Calculated properties

When B substituting for C in Hf2CN (space group P4/mmm) (12.5% B) is calculated with DFT (PBEsol), the density of states within about 0.4 eV of the Fermi energy is 0.206 states/eV per atom. When the half-Heusler CoMnSb(110) surface (space group F-43m) (10.3 Å thin film) is calculated with MACE-MPA-0 (machine-learned potential), the E_surf is 1.13 J m⁻². We ran RPBE on the monoclinic Cr3Se4(110) surface (10.5 Å thin film) and found that its WF is 4.82 eV. We ran MS2 on the (0001) surface of SnO2 (space group P3221) (10.4 Å film) and found that its conduction band minimum below the vacuum level is 5.47 eV. Experimentally, SnO2 (P42/mnm) has an electron affinity of 4.9 eV. When Hf substituting for Sc (site 1 of 2) in Y2Sc3N5 (space group C2/m) (1 in 9) is calculated with r2SCAN+rVV10 (remark: doubtful: it includes the strain energy of another functional's geometry), the substitution energy E_sub is -0.63 eV. When the fcc Sn(111) surface (10.9 Å thin film) is calculated with DFT (PBE), the density of states within about 0.2 eV of the Fermi energy is 0.561 states/eV per atom. When the AgTi(110) surface (space group P4/nmm) (6.0 Å thin film) is calculated with DFT-LDA, the calculated E_gap is 0.00 eV. When a nanosheet of Sn5MgO6 (space group Pm) (1-layer) is calculated with DFT-LDA (remark: doubtful), the directionally averaged hole effective mass (harmonic mean) is 4.642 mₑ. We ran DFT (PBEsol) on the CsCl-type RuSi(110) surface (space group Pm-3m) (8.2 Å thin film) and found that its average nearest-neighbor distance ⟨d_NN⟩ is 2.471 Å, its vertical distance between the film's topmost and bottommost nuclei is 6.212 Å and its shortest nearest-neighbor distance is 2.424 Å. When a neutral P-on-N antisite (site 1 of 3) in Nb3TaPN3 (space group Pm) (relative to the pure elements, supercell of 32 atoms) is calculated with r2SCAN+D3(BJ) (remark: doubtful: it includes the strain energy of another functional's geometry), the defect formation enthalpy ΔH_f is 1.03 eV. When MnFe2Ni (space group P4/mmm) is calculated with PET-OMat-S (machine-learned potential), the compression modulus is 139 GPa. When Cl substituting for S in a sheet of PtSSe (1 in 12) is calculated with PW91 (remark: doubtful), the WF is 5.12 eV.